Calculated properties

crystal, space group, case, theory, remark, result
amorphous Al₂O₃ surface bearing 7.2 OH groups per nm², -, "reaction O-H* + MoO2Cl2 → O-MoO2Cl* + HCl at a full inhibitor layer of ethanol (bound by EtOH + OH* → C2H5O* + H2O; 5.4 per nm²), less one molecule per cell,, 1.11 nm² supercell", r2SCAN+rVV10, one patch of a glass that a learned potential made; the slab has a lower form, reacting H-Cl distance at the transition state 1.46 angstrom; reacting Mo-O distance at the transition state 2.12 angstrom; reacting O-H distance at the transition state 1.33 angstrom; reacting Mo-Cl distance at the transition state 3.60 angstrom
CH₃-terminated amorphous SiO₂ (4.1 Si-CH₃ nm⁻²), -, "C atom (in a molecule with no bond to the surface; bonded to 3 H and C; one of 4 alike) of intact adsorbed Hf(NEtMe)4, areal coverage of 0.69 per square nanometer", r2SCAN ΔSCF on r2SCAN+rVV10 geometries, "its lab check passed, but had no case like this; one small patch, and a learned potential made the glass", C 1s XPS peak position on a binding-energy scale zeroed at the adsorbate-free surface's vacuum level and calibrated with one measured line 289.28 eV
gas-phase reaction BaF2 → BaF + F, -, -, a collision-limit estimate on ωB97M(2)//PBE0-D3(BJ), not checked against measurements, log10 of an upper bound on the high-pressure rate constant in s⁻¹ at 200 °C -47.5; log10 of an upper bound on the high-pressure rate constant in s⁻¹ at 300 °C -36.5; log10 of an upper bound on the high-pressure rate constant in s⁻¹ at 400 °C -28.7
m-HfO₂, -, vanadium on the Hf site, DD-RSH-CAM, this method missed its lab check on levels, emission FWHM at 300 K for electron capture in charge state 0 0.82 eV
PtSi, Pnma, "(111) surface, outer planes as cut: Si/Pt/Si/Si at depths of 0.0/0.3/0.4/0.5 Å, axes: 5.7 × 3.6 × 6.0 Å", rev-vdW-DF2, not checked against measurements, surface energy (at mid-range chemical potentials) 1.4 J m-2; surface energy (Si-poor limit) 1.5 J m-2; surface energy (Si-rich limit) 1.3 J m-2
amorphous InGaZnO4 (cooled at 270 K/ps), -, "O atom (bonded to 2 Ga and 1 Zn; 3.15 Å from the defect) at an O vacancy holding one H (charge -1; as H on metal; the missing O was bonded to 1 In and 3 Zn; nearest metals In at 1.6 Å, In at 1.8 Å, Zn at 2.0 Å, Zn at 3.6 Å and In at 3.9 Å)", r2SCAN meta-GGA, "such values missed their lab check; a learned potential made the glass; metals trap two of the electrons, and in HSE06 such forms are almost never as stable as charge +1; includes a lasting rearrangement of the glass", oxygen-17 quadrupolar coupling C_Q 5.60 MHz; asymmetry parameter of the nuclear quadrupole interaction 0.63
the reaction CH3N(CH2)CHC(CH2)O* → CH3NCHC(CH2)O* + CH2* on Ni-terminated δ-Ni2Si(100) (axes b < a < c), -, -, optB88-vdW//rev-vdW-DF2, not checked against measurements, reaction energy with each species adsorbed separately -0.09 eV
"polar orthorhombic HfO₂ whose cation sites are 12.5% Al and 6.25% Ce, with 3.12% of the O sites vacant to compensate", -, "stress-free, Hf₂₆Al₄Ce₂O₆₂ SQS supercell, one configuration", HSE06 hybrid DFT, not checked against measurements; the polar phase is strongly distorted, one third of the trace of the optical dielectric tensor 4.32
anatase TiO₂(001) hydroxylated to 4.7 terminal OH groups/nm², -, "surface O atom (bonded to H and Ti, and to Ti of the adsorbate; donating an H bond to O; 0.1 Å below the adsorbate-free surface's top heavy atom) beside the adsorbed product of the step O-H* + Ti(OiPr)4 → O-Ti(OiPr)3* + iPrOH, areal coverage of 0.78 per square nanometer", r2SCAN ΔSCF on r2SCAN+rVV10 geometries, "its lab check passed, but had no case like this; the real surface's full reconstruction is left out; the product may have lower forms", O 1s XPS peak position on a binding-energy scale zeroed at the adsorbate-free surface's vacuum level and calibrated with one measured line 536.81 eV; O 1s BE shift from the substrate signal 1.16 eV; O 1s initial-state shift vs. the substrate line 0.08 eV; final-state contribution to the O 1s core-level shift relative to the substrate peak 1.08 eV
gas-phase dissociative electron attachment e⁻ + Ti(NMe2)2(OH)2 → Ti(NMe2)2(OH) + OH⁻, -, -, r2SCAN-D4//ωB97X-D3(BJ), not checked against measurements, thermodynamic threshold energy at 0 K 3.28 eV
single substitutional Ga impurity in the surface plane of Mo(100), -, -, rev-vdW-DF2, this method missed its lab check on pure metals, "reaction energy of Ga-for-Mo substitution by GaH₃ gas, with 3/2 H₂(g) and solid Mo as by-products -3.19 eV"
monoclinic (P21/c) Hf0.25Zr0.75O2 with Gd on 12.5% of the cation sites and compensating vacancies on 3.12% of the O sites, -, "stress-free, one quasi-random Zr21Hf7Gd4O62 cell", r2SCAN+rVV10, -, monoclinic cell angle 98.7 deg; cell volume normalized per cation site 35.67 Å³
F/NiAl(110) with 26.0 F atoms nm⁻² adsorbed on the originally clean surface, -, "reaction 1/2 F2(g) → F(surface), 0.92 nm² surface cell", rev-vdW-DF2//r2SCAN+rVV10, "r2SCAN+rVV10 missed its lab check; a rebuilt layer, which a real surface needn't reach", mean energy change of the reaction on going from zero to this coverage -4.25 eV; mean ΔE_rxn from 17.3 nm⁻² up to this coverage -4.25 eV
gas-phase dissociative electron attachment e⁻ + SiMe2Cl2 → SiMeCl2 + CH3⁻, -, -, CCSD(T)//ωB97X-D3(BJ), not checked against measurements, thermodynamic threshold energy at 0 K 3.94 eV
Si4O5N2 on Si(001), -, "Si atom (bonded to 1 F at 1.60 Å, 1 O at 1.62 Å and 2 N at 1.70 to 1.77 Å; bonded to the added F; 4.1 Å into the amorphous Si4O5N2 from the interface) at a Si dangling bond (backed by two N and one O) with added F (charge 0; 4.1 Å into the amorphous Si4O5N2 from the interface) in a stack", PBEsol ΔSCF on HSE06 geometries, atoms' shifts narrowly missed their lab check; one small model of the interface; the frozen core made Si's shifts 12% too large in test molecules; includes this model's interface dipole, Si 2p XPS chemical shift from the mean binding energy inside the defect-free silicon 3.59 eV; ΔE_init(Si 2p) relative to the mean binding energy inside the defect-free Si 1.79 eV; screening contribution to the Si 2p binding-energy shift with respect to the average inside the silicon without the defect 1.80 eV
bare Ru(0001), -, "N atom (in C8H24N4Ta; bonded to 2 C and Ta; N-C 1.44 to 1.46 Å, N-Ta 2.05 Å) of reacted Ta(NMe2)5 (split into C8H24N4Ta (on Ru) and C2H6N (on Ru)), coverage 0.99 per nm²", PBEsol ΔSCF on r2SCAN+rVV10 geometries, not checked against measurements; other products may be lower, "ΔEB(N 1s) relative to the site-averaged EB of N bound to 2 C and Ta in PDMAT vapor, after adding the adsorbate-free surface's work function 0.32 eV"
free pair of neutral aluminum and gallium atoms, -, "lowest state found, head-on (180° c.m. scattering), c.m. energies", scalar-relativistic CCSD(T), not checked against measurements, minimum internuclear distance at a collision energy of 1000 eV 0.4616 angstrom; minimum internuclear distance at a collision energy of 3000 eV 0.3071 angstrom
Si(110) surface with all other surface sites capped by H, -, "reaction AsH3(g) → AsH2* + H* (dissociative adsorption) at two bonded surface atoms (bare Si and bare Si), 1.25 nm² surface cell", HSE06-D3(BJ)//r2SCAN+rVV10 with a ωB97M-V cluster correction, r2SCAN+rVV10 missed its lab check on barriers, "ΔE‡ (from the adsorbed state) 0.72 eV; ΔETS with reactants at infinite separation as reference -0.16 eV; Ea,rev 2.46 eV"
Al3Ti, I4/mmm, "stoichiometric crystal, D022 structure", r2SCAN + transition-state theory with r2SCAN vibrations, this method missed its lab check on diffusion in compounds; uses lower magnetic states in which it wasn't relaxed; a lower path may exist, "activation energy for net-transport (non-tracer) diffusion of whole formula units along the c axis at 300 °C 5.36 eV; log10 of the mass-transport (not tracer) diffusion coefficient of whole formula units in cm²/s at 100 °C along the c axis -70.2; log10 of the mass-transport (not tracer) diffusion coefficient of whole formula units in cm²/s at 300 °C along the c axis -45.0; log10 of the mass-transport (not tracer) diffusion coefficient of whole formula units in cm²/s at 400 °C along the c axis -38.0; D0,c(formula unit), net transport, not tracer 100 cm²/s; pressure-derived activation volume Va of the formula-unit mass-transport diffusivity (non-tracer), along [001] 1.25 atomic volumes"
Cl/β-Si₃N₄(101̄0) (13.6 adatoms per nm² on the initially bare surface), -, 1.32 nm² surface cell, r2SCAN+rVV10, "a rebuilt layer, which a real surface needn't reach; from a provisional projection", "back-bond strength as mean ICOHP before modification, Si–N bonds that stay intact at surface Si bonding to 1 added Cl -8.45 eV; mean ICOHP of the intact Si–N back bonds after modification, for surface Si bonded to 1 added Cl -8.04 eV"
otherwise bare GaN(101̄0) slab with adsorbed methanol, -, "coverage 1.01 per nm², reacted: split into CH3O (on Ga) and H (on N), 1 O-H bond opened", RPBE-D3//r2SCAN+rVV10, not checked against measurements; other products may be lower, reactive adsorption energy E_ads vs. gas-phase adsorbate (more negative = stronger binding) -2.10 eV
YAG (Al₅Y₃O₁₂), -, "Sb on the Al site, lattice site of multiplicity 16 and Wyckoff letter a, bonded to 6 O, bond lengths averaging 1.92 Å", r2SCAN with HSE06 band edges, -, "E_ZPL (hole capture, initial charge 0) 3.85 eV; Franck–Condon shift for hole capture at charge 0 1.26 eV; average vibrational quantum for hole capture by a center of charge 0 69 meV; lower limit of the Huang-Rhys parameter for hole capture at q = 0 18.4; classical barrier ΔEb for non-radiative hole capture in the 0 charge state 1.33 eV; free-to-bound emission linewidth at 300 K (hole capture in charge state 0) 0.74 eV"
the aqueous equilibrium [Zn(H2O)6]²⁺ + C2H3O2⁻ ⇌ [Zn(C2H3O2)(H2O)5]⁺ + H2O, -, "ligand, in any protonation state: acetate", PBE0-D3(BJ)/SMD//B3LYP-D4 with 12 explicit outer waters, the same calculation in ωB97M-V/SMD missed its lab check; the method's mean absolute error on like measurements is 2.2 log units, log K for binding at 25 °C 3.0
CN adsorbed on Rh(111), -, -, RPBE//rev-vdW-DF2, the same calculation in rev-vdW-DF2 missed its lab check, "energy of formation from CH₄(g), NH₃(g) and H₂(g) 2.83 eV"